First-principles data

We ran r2SCAN on monoclinic Cs3RbRhO4 in #8 and found that its minimum first-shell coordination distance d_min of Rh is 1.916 Å and its longest Rh bond length in the first coordination shell is 1.921 Å.